DFT results

Calculations on the gas-phase oxidative addition WCp2 + SiH2Cl2 → WH(SiHCl2)Cp2 with ωB97M-V//ωB97X-D3(BJ) (remark: this method missed its lab check on activation energies; part of the path wasn't followed, so the barrier may be higher; strong spin-orbit coupling is left out) yield an activation enthalpy at 298 K relative to the separated reactants on the triplet surface of 1.5 kJ mol⁻¹.

With PBE0-D3(BJ), we obtain for the gas-phase reaction TaCl4(OEt) → TaHCl4 + MeCHO (remark: not checked against measurements; the saddle lies below the separated products) a single-step barrier height in enthalpy at 298 K of 184.4 kJ mol⁻¹ and a one-step activation entropy at 298 K and 1 bar of -8 J/(mol K).